Simulation summary

With r2SCAN+rVV10, we obtain for a (001) slab of sodium uranium oxide Na₄UO₅ (I4/m, No. 87) (9.2 Å thick film) a computed bandgap energy of 2.13 eV.